Calculated properties

| formula | space group | case | theory | remark | result |
|---|---|---|---|---|---|
| the reaction Al(Me-amd)(C2H5)2* → Al(Me-amd)(C2H5)* + C2H5* on Al/Rh-terminated RhAl(110) | - | Me-amd: N,N'-dimethylacetamidinate | harmonic transition-state theory on RPBE//rev-vdW-DF2 | - | lg(k_rev/s⁻¹) at 300 °C, site-normalised, unit coverages 5.2; common logarithm of the reaction probability per molecule striking the surface from the gas at 300 °C -12.2 |
| gaseous Si(NMe2)(OH)⁺ | - | doublet, cation of: (dimethylamido)(hydroxo)silicon | ωB97X-D3(BJ) | - | Si Hirshfeld charge 0.74 e; Hirshfeld charge on the NMe2 ligand 0.24 e; q_Hirshfeld(OH) 0.02 e; Hirshfeld spin density on Si 0.77; Hirshfeld α − β electron population of the N(CH₃)₂ fragment 0.11; Hirshfeld spin population of the OH ligand 0.12 |
| polar orthorhombic HfO2 (space group Pca2₁) | - | 0% biaxial strain in the (001) plane of the film | r2SCAN+rVV10 | - | average Bader charge per Hf atom 2.73 e; average Bader charge per O atom -1.37 e |
| HfCp(NMe2)3 adsorbed on W(110), with half a layer of O in threefold hollows (2×1) | - | adsorbed without dissociation, 0.88/nm² | rev-vdW-DF2 | at best metastable, as a reacted form is lower in r2SCAN+rVV10 | shortest bond from adsorbate Hf to surface O 2.21 angstrom |
| TiN(100) (clean surface) | - | O atom (in CO; bonded to C) of the adsorbed product of the step Ru(dmbd)(CO)3 → Ru(dmbd)(CO)2* + CO* (dmbd = 2,3-dimethylbutadiene), surface concentration Γ = 0.86 nm⁻² | PBEsol ΔSCF on r2SCAN+rVV10 geometries | not checked against measurements; the product may have lower forms | O 1s core-level shift relative to O bonded to C in gas-phase Ru(dmbd)(CO)3, with the work function of the adsorbate-free surface added -3.30 eV |
| tBuOH adsorbed on β-Si3N4(0001) with 6.0 NH2 and 6.0 NH per nm² | - | adsorbed without dissociation, 0.67/nm² | r2SCAN+rVV10 | not checked against measurements | adsorption energy E_ads (negative = exothermic) -0.63 eV |
| 3C-carborundum | F-43m | Zr(C) defect, 1E20 defects/cm3 of charge +2, Zr shifted off its lattice site (interstitial-like, adjacent vacancy), no phonon scattering by carriers, single-mode RTA, 300 K | r2SCAN + T-matrix and Boltzmann transport | this method missed its lab check on dopants that give free carriers; the defect's scattering is probably a little low; may not be converged in the phonon mesh | ν at 50% cumulative κL 1.8 THz; phonon mean free path Λ corresponding to a normalized cumulative thermal conductivity of 50% 3500 nm |
| orthorhombic dinickel silicide (Ni2Si) | Pnma | Co(Si) defect | r2SCAN + defect scattering theory | not checked against measurements; the functionals differ widely | Tr(Δρ0)/(3c) (c → 0) 14.9 μΩ cm per at.%; Δρ0,a/c in the dilute limit 13.9 μΩ cm per at.%; specific residual resistivity along the b axis (dilute limit) 14.5 μΩ cm per at.%; specific residual resistivity along the c axis (dilute limit) 16.4 μΩ cm per at.% |